First-principles data

PBEsol+D3(BJ) predicts that the (100) facet of strontium peroxide [No. 71] (film thickness 10.5 Å) (remark: doubtful: it includes the strain energy of another functional's geometry) has a γ_surf of 1.1 J m-2.
DFT-HSE06 predicts that Al1 In1 Te3 [No. 14] has a computed minimum direct band gap of 1.480 eV.
DFT-HSE06 gives ruthenium at the vanadium position (Ru_V) in aluminum vanadate [No. 216] (1 out of 4) a computed energy of the lowest unoccupied state relative to the highest occupied state of 2.044 eV, a net μ_spin per cell of 1 Bohr magnetons and a max. atomic spin moment m_s of 0.509 Bohr magnetons.
DFT-r2SCAN gives lead at the lithium position (Pb_Li) in LiNbO3-type LiUO3 (1 out of 8) a net μ_spin per cell of 9 Bohr magnetons and a max. atomic spin moment m_s of 1.257 Bohr magnetons.
DFT-HSE06 predicts that the (110) facet of Cs2 H6 Ir1 K1 [No. 225] (film thickness 12.4 Å) has a slab thickness between the outermost nuclei of 11.47 Å and a smallest interatomic separation of 1.651 Å.
v2-sregTM gives the (001) facet of Nb2 Ta5 [No. 139] (film thickness 11.5 Å) a mean density of states in a window of roughly ±0.2 eV centred on E_F of 1.132 states/eV per atom.
AM05 gives indium at the tin position (In_Sn) (next to 5 S and 1 Te) in S6 Se1 Sn4 Te1 [No. 8] (1 out of 8) (remark: doubtful: it includes the strain energy of another functional's geometry) a ΔE_sub of 0.3 eV.
DFT-HSE06 gives lead at the barium position (Pb_Ba) in Ba1 Hg1 S4 Sn1 [No. 40] (1 out of 4) a ΔE_sub of 4.3 eV.
DFT (LDA) predicts that MgZnPb6S8 [P-1] (remark: doubtful: it includes the strain energy of another functional's geometry) has an energy of mixing ΔE_mix (reference states: MgPb3S4 and ZnPb3S4, both in space group C2/m) of 0.844 meV atom⁻¹.
DFT-r2SCAN predicts that Au5 Pt1 Sb6 Sn6 [No. 1] (dopants far apart) (remark: doubtful) has a mean density of states in a window of roughly ±0.4 eV centred on E_F of 0.466 states/eV per atom and a defect–defect interaction energy (negative if attractive) of 0.011 eV.
SOGGA11-X predicts that S substituting for Se (site 3 of 3) in SbSe [P-3m1] (1 in 24) (remark: doubtful) has a computed max. energy gap near E_F of 0.567 eV and a computed energy of the lowest unoccupied state relative to the highest occupied state of 0.567 eV.
r2SCAN+rVV10 gives cobalt at the germanium position (Co_Ge) (8-fold site) in Ca5 Ge3 O1 [No. 69] (1 out of 12) a ΔE_sub of 2.7 eV.
DFT-r2SCAN gives Cd8 Se1 Te7 [No. 25] a ΔE_f of -0.6 eV/atom.
DFT-PBEsol gives gallium at the copper position (Ga_Cu) in Br2 Cl2 Cu1 Rb2 [No. 14] (1 out of 4) a ΔE_sub of -2.4 eV.
DFT-PBEsol predicts that bismuth at the antimony position (Bi_Sb) in Au1 Sb1 Sn1 [No. 216] (1 out of 8) has a ΔE_sub of 0.0 eV.
DFT-HSE06 gives the (100) surface of Fe3Pt4Ni2 [C2/m] (3.9 Å film) (remark: doubtful: the cells may be in different spin or electronic states, so their differences needn't come from the stated change) a mean density of states in a window of roughly ±0.2 eV centred on E_F of 0.266 states/eV per atom and a spin polarization near E_F of -29.50 %.